Formula & System & Functional & Remark & Reaction threshold energy from thermochemistry at 0 K [eV] \\
\hline
the gas-phase dissociative electron attachment e⁻ + GaMe2Cl → GaMeCl⁻ + CH3 & - & PBE0-D3(BJ)//ωB97X-D3(BJ) & not checked against measurements & 1.32 \\
electron-induced heterolysis Hf(SH)$_{3}$ → Hf(SH)$_{2}$⁺ + SH⁻ in the gas phase & - & PBE0-D3(BJ)//ωB97X-D3(BJ) & not checked against measurements & 8.75 \\
gas-phase dissociative electron attachment e⁻ + Et2S2 → CH3CHSSCH2CH3⁻ + H & parent molecule: diethyl disulfide & PBE0-D3(BJ)//ωB97X-D3(BJ) & not checked against measurements & 2.37 \\
the gas-phase dissociative ionization e⁻ + CF3CF=CH2 → CF3CCH2⁺ + F + 2 e⁻ & parent molecule: 2,3,3,3-tetrafluoropropene & r2SCAN-D4//ωB97X-D3(BJ) & - & 14.44 \\
the gas-phase dissociative electron attachment e⁻ + Mo(CO)2(CNMe) → Mo(CO)2 + CNMe⁻ (as loosely held pieces) & CNMe: methyl isocyanide & ωB97M-V//ωB97X-D3(BJ) & not checked against measurements; a ground state's spin is unsure & 2.53 \\
electron-impact ion-pair formation from gas-phase GaH$_{3}$(AsH$_{3}$) producing GaH$_{3}$⁻ and AsH$_{3}$⁺ & - & ωB97M-V//ωB97X-D3(BJ) & not checked against measurements & 9.80 \\
the gas-phase dissociative electron attachment e⁻ + Ru(C4H6) → Ru⁻ + 1,3-C4H6 & ligand: butadiene & B2GP-PLYP-D3(BJ)//ωB97X-D3(BJ) & not checked against measurements; an atom's spin-orbit lowering may be too small & 1.69 \\
the gas-phase ion-pair formation e⁻ + HfOI → HfO⁺ + I⁻ + e⁻ & - & B2GP-PLYP-D3(BJ)//ωB97X-D3(BJ) & not checked against measurements & 7.77 \\
fragmentation of a free InS molecule into In⁺ + S⁻ by inelastic electron scattering & - & ωB97M-V//ωB97X-D3(BJ) & not checked against measurements & 6.64 \\
reaction TiOF(g) + e⁻ → TiO⁺(g) + F⁻(g) + e⁻ & - & r2SCAN-D4//ωB97X-D3(BJ) & not checked against measurements; an electronic state is unsure & 9.57 \\
gas-phase dissociative electron attachment e⁻ + SnCl4(NMe3) → SnCl3(NMe3)⁻ (as loosely held pieces) + Cl & - & PBE0-D3(BJ)//ωB97X-D3(BJ) & not checked against measurements & 0.04 \\
gas-phase ion-pair formation e⁻ + SiMe3Br → SiMe3⁺ + Br⁻ + e⁻ & - & PBE0-D3(BJ)//ωB97X-D3(BJ) & not checked against measurements & 7.23 \\
gas-phase electron-impact dissociative ionization LaCl$_{3}$ + e⁻ → Cl⁺ + LaCl$_{2}$ + 2e⁻ & - & CCSD(T)//ωB97X-D3(BJ) & not checked against measurements & 18.17 \\
gas-phase ion-pair formation e⁻ + ZnEt2(NHMe2) → ZnEt(NHMe2)⁺ + C2H5⁻ + e⁻ & - & PBE0-D3(BJ)//ωB97X-D3(BJ) & not checked against measurements & 7.87 \\
gas-phase dissociative ionization e⁻ + NiH(dmap) → Ni(dmap)⁺ + H + 2 e⁻ & dmap: 1-dimethylamino-2-propoxo & ωB97M-V//ωB97X-D3(BJ) & not checked against measurements & 9.26 \\
electron-impact ion-pair formation from gas-phase Fe(CO)$_{4}$(PH$_{3}$) producing Fe(CO)$_{4}$⁻ and PH$_{3}$⁺ & - & ωB97M-V//ωB97X-D3(BJ) & not checked against measurements; the double hybrid and the other functionals disagree & 9.05 \\